Computed values

When BaCaW2S8 [No. 82] is calculated with HSE06, the theoretical band gap is 1.98 eV.
We ran r2SCAN+SOC on HgPbSn2Te4 [No. 10] and found that its volume is 31.8 Å³/atom.